Hg1 Pb1 S2 (P3m1, no. 156) was studied in PBEsol, where its mean electron mass equals 0.15 m_e.
As4 Cs1 K1 Mg4 Rb2 (I4mm, no. 107) was studied in PBEsol, where its elastic Debye temperature equals 234.3 K.
Within PET-OMat-S (machine-learned potential), In2PbBi2 (C2/m) is found to have a lowest optical phonon at the zone centre (negative if imaginary) of 15.51 cm⁻¹.
Cd3 S2 Te2 Zn1 (Fmm2, no. 42) was studied in PBEsol, where its calculated band gap equals 0.5 eV.